InAlN2 (space group P3m1) / GW (G₀W₀@PBE) / calculated band gap: 2.04 eV [experiment: Al0.5In0.5N (alloy, wurtzite, P63mc): optical gap = 2.56 eV (film, sputtered on sapphire, degenerate n-type 10^20-10^21 cm-3, Burstein-Moss shifted)]
tetragonal stannous oxide, (001)-plane biaxial strain: +0.5% / optB88-vdW / calculated band gap: 0.75 eV [experiment: unstrained SnO (P4/nmm): band gap = 0.7 eV]
GaAl2BP4 (space group Pm, no. 6), (001)-plane biaxial strain: -1% / HSE06@PBE / calculated band gap: 1.66 eV
Ru4GeSi3 (space group R3, no. 146), under uniaxial strain of +3% in the [0001] direction / SCAN / calculated band gap: 0.23 eV
Mg3ZnO4 (space group P4/mmm, no. 123), under an applied pressure of 2.5 GPa / PBE / calculated band gap: 2.60 eV
boron nitride (space group Fmm2, no. 42) / LDA / calculated band gap: 3.30 eV [experiment: BN (phase not stated): band gap = 6.4 eV (300 K, indirect)]
Hf3Zr3Ti2O16 (space group C2, no. 5) / PBE / calculated band gap: 3.36 eV
InGa2P3 (space group P3m1) / PBEsol / calculated band gap: 0.94 eV
GeSi5N8 (space group Pm), +2.25% shear strain between [001] and [010] / GFN1-xTB (tight binding) / calculated band gap: 3.91 eV
GdCl3 (space group P63/m), +1% uniaxial strain along [0001] / PBEsol / calculated band gap: 2.22 eV
LiYSi2O6 (space group P4/mmm), at 4 GPa / HSE06@PBE / calculated band gap: 6.43 eV
GaAl4PAs4 (space group R3m, no. 160), (0001)-plane biaxial strain: +2% / HSEsol / calculated band gap: 1.71 eV
InNbSe2Te2 (space group P-6m2, no. 187) / r2SCAN+D3(BJ) / calculated band gap: 0.00 eV
In3Al2GaSe6, sheet / HSE06@PBE / calculated band gap: 2.64 eV
α-copper indium diselenide, (110)-plane biaxial strain: +1% / PBEsol / calculated band gap: 0.00 eV [experiment: unstrained CuInSe2 (chalcopyrite, I-42d): band gap = 1.0 eV (298 K)]
Pt3Al7 (space group Im-3m, no. 229) / r²SCAN / calculated band gap: 0.00 eV
La3YO6 (space group R-3, no. 148), (0001)-plane biaxial strain: -1% / SCAN / calculated band gap: 4.23 eV
YGa2AlO6 (space group R3, no. 146) / PBE / calculated band gap: 3.35 eV
Li4InVO6 (space group Cm, no. 8), (001)-plane biaxial strain: -1% / PBEsol / calculated band gap: 2.50 eV
AuCoSn2 (space group Imm2) / PBEsol / calculated band gap: 0.00 eV
MgTe (space group Fm-3m), at 3 GPa / GW (G₀W₀@PBE) / calculated band gap: 1.28 eV [experiment: MgTe (phase not stated) at ambient pressure: band gap = 3.49 eV]
Y2ScInN4 (space group P2/m, no. 10) / r²SCAN / calculated band gap: 1.20 eV
Cu2CdSn (space group P-6m2, no. 187), (11-20)-plane biaxial strain: +1.2% / PW91 / calculated band gap: 0.00 eV
In2GaN3 (space group P3m1, no. 156) / rSCAN / calculated band gap: 0.27 eV